Computed values

amorphous SiO2 with a surface OH density of 4.1 nm⁻², band of the bend of CH bonded to two C and Hf (mixed with the C-C stretch of CH bonded to two C and Hf; antisymmetric deformation of CH3 bonded to N; the highest in wavenumber of 6 such; 3 modes per cell) at the reacting site before the step O-H* + (O)2Hf(C5H5)(NMe2)* → (O)3Hf(C5H5)* + HNMe2 (earlier: HfCp(NMe2)3 binds at O-H and loses NMe2 as HNMe2, then the grafted group loses NMe2 as HNMe2 to another O-H), 1.5 nm² supercell
functional: DFT (PBEsol)
remark: such values missed their lab check in r2SCAN+rVV10; one small patch, and a learned potential made the glass
harmonic wavenumber (intensity-weighted mean): 1416 cm-1

hydroxylated α-Al2O3(0001), with 15.3 bridging OH per nm², O atom (bonded to C and Ti; accepting 2 H bonds from O; one of 4 alike) of intact adsorbed Ti(OMe)4, coverage 0.73 per nm²
functional: HSE06 ΔSCF on r2SCAN+rVV10 geometries
remark: its lab check passed, but had no case like this
core-level O 1s binding energy (from the vacuum level of the adsorbate-free surface, calibrated to one measured line): 536.06 eV
core-level O 1s binding-energy shift (relative to the substrate's own line): 1.90 eV

monoclinic gallium oxide, (Zn_{Ga}–S_{O}) defect complex, charge 0, spin 1/2, on the Ga site with 4 O at a mean 1.84 Å and the O site with 3 Ga at a mean 1.91 Å, about Cs symmetry, nucleus: O with 3 Ga at 1.84 to 1.95 Å, 2.89 Å from the atom with the most spin, mean of 2 alike
functional: r2SCAN on HSE06 geometries
remark: this charge is never the stable one
quadrupole coupling eQVzz/h of ¹⁷O: 4.98 MHz
net spin on the atom (in its Voronoi cell): 0.049 electrons

monoclinic zirconia (P2_1/c, no. 14), Co_{Zr}, charge +2, spin 5/2, about C1 symmetry, nucleus: Co with 6 O at 1.73 to 2.18 Å, part of the defect and with the most spin
functional: DD-PBE0 on HSE06 geometries
remark: not checked against measurements; a lower, rearranged state exists; the ground state is unsure
quadrupole coupling eQVzz/h of ⁵⁹Co: 145 MHz

amorphous InGaZnO4 cooled from the melt at 3 K/ps, O atom (bonded to 1 In, 1 Ga and 1 Zn; 2.12 Å from the defect) at an O vacancy (charge +2; the missing O was bonded to 1 Ga and 2 Zn; nearest metals Zn at 2.1 Å, Ga at 2.1 Å, Zn at 2.9 Å, In at 2.9 Å and Ga at 3.1 Å)
functional: LAK on r2SCAN geometries
remark: such values missed their lab check; a learned potential made the glass; includes a lasting rearrangement of the glass
quadrupole coupling C_Q of ¹⁷O: 3.99 MHz

monoclinic BiSbTe3 (P2/m, no. 10), Pb_{Bi}, ordered alloy, at the chemical-potential limit that minimizes the defect formation energy, μ_Pb = -0.97 eV and μ_Bi = -0.67 eV referenced to the elements
functional: r2SCAN+rVV10 with HSE06 band edges
remark: an unsure finite-size correction; not checked against measurements
formation energy with Fermi level at valence band top (charge -1): 0.28 eV
formation energy with Fermi level in mid gap: -0.02 eV

pre-reactive complex for the protonolysis reaction Ga(CH3O)2F + CH3OH → Ga(CH3O)3 + HF in the gas phase, spin multiplicity 1
functional: ωB97M-V//ωB97X-D3(BJ)
remark: not checked against measurements
enthalpy at 298 K relative to the separated reactants: -88.8 kJ/mol

cubic gallium antimonide (GaSb) (F-43m, no. 216), substitutional S on the Sb site at the Sb-core 30° Shockley partial, Burgers vector 1/6⟨112⟩, line along ⟨110⟩, glide plane (111), core structure: glide set, with its core atoms paired along the line, one defect per 17.3 Å of line
functional: DFT (r2SCAN)
remark: this method missed its lab check in Si; includes the potential of a charged line, which depends on the cell
binding energy to the dislocation (positive if they attract, Fermi level 0.09 eV above the valence band): 0.55 eV
binding energy to the dislocation (positive if they attract, Fermi level 0.36 eV above the valence band): 1.09 eV

amorphous indium-zinc oxide (1:1 In:Zn), O atom (bonded to 2 In and 2 Zn; 2.91 Å from the defect) at an O vacancy (charge +2; the missing O was bonded to 1 In and 2 Zn; nearest metals Zn at 2.1 Å, Zn at 2.1 Å, In at 2.5 Å, In at 3.4 Å and Zn at 3.5 Å)
functional: LAK on r2SCAN geometries
remark: such values missed their lab check; a learned potential made the glass
quadrupole coupling C_Q of ¹⁷O: 1.95 MHz

WOF4 on Si-terminated tetragonal WSi2(112) in the presence of preadsorbed hydrogen (7.2 × 10¹⁴ atoms/cm²), 1.24 nm² surface supercell
functional: optB88-vdW//rev-vdW-DF2
remark: the same calculation in rev-vdW-DF2 missed its lab check on clean surfaces
adsorption energy (negative if bound): -0.62 eV

wurtzite GaN (P63mc), Fe on Ga's site next to a vacancy of Ga, net spin 2 μB at charge 0 and 3 μB at charge -1
functional: r2SCAN + one-dimensional multiphonon theory with HSE06 coupling
remark: the spin is unsure; may be a broken-symmetry spin state; other routes probably dominate; such values missed their lab check badly, and real capture can be far faster
direct multiphonon capture cross-section at 300 K (hole capture at charge -1): 2.4e-16 cm²

Al(CH3CH(CH2)CH3)3(ads) on RuAl(110) terminated by a mixed Al/Ru layer
functional: RPBE//rev-vdW-DF2
remark: the same calculation in rev-vdW-DF2 missed its lab check
adsorption energy (negative if bound): -0.14 eV
formation energy (against Al(s), CH4(g) and H2(g)): 9.51 eV

Hf0.5Zr0.5O2 (polar orthorhombic Pca2₁) doped with Ga on 12.5% of the cation sublattice and charge-balanced by vacancies on 3.12% of O sites, (001) epitaxial film, biaxial strain of +2%, alloy modelled by one Hf14Zr14Ga4O62 SQS, spatially uniform switching via a tetragonal structure
functional: r2SCAN+rVV10
remark: not checked against measurements; the polar phase is strongly distorted; the band's highest image may be no saddle; the tetragonal structure is distorted; the reversed state isn't stable
barrier to reach the tetragonal phase: 7.3 meV per formula unit

the aqueous cleavage of the Si-Ge bond of Si(OH)3-GeH3 (a cluster model of SiGe) by NH2O⁻, 3 further explicit waters, etchant at 1 mol/L, associative path
functional: ωB97M-V/SMD//B3LYP-D4
remark: this method missed its lab check; ωB97M-V's barriers for Ge and SiGe are far above those from measured etch rates
Gibbs energy barrier at 25 °C (largest rise from the reactants or any minimum reached first): 41.6 kJ/mol
log10 of the Eyring rate per bond in s⁻¹ (25 °C, 1 mol/L of etchant): 5.5

gaseous IrH2(CH2CHCH2)(CO)3
functional: ωB97X-D3(BJ)
dipole moment: 1.55 D

HZO (HfZrO4) (Pc, no. 7), (Ti_{Hf}–Al_{Hf}) defect complex, polar orthorhombic phase, Hf and Zr in alternate (001) planes, charge -2, spin 1/2, about C1 symmetry, nucleus: Hf with 7 O at 2.01 to 2.32 Å, 3.77 Å from the atom with the most spin
functional: DD-PBE0 on HSE06 geometries
remark: hardly checked against measurements for such a metal; the isotropic part lacks core polarization
isotropic ¹⁷⁷Hf hyperfine coupling a: 1.76 MHz
axial ¹⁷⁷Hf hyperfine coupling b (A∥ = a + 2b): 0.22 MHz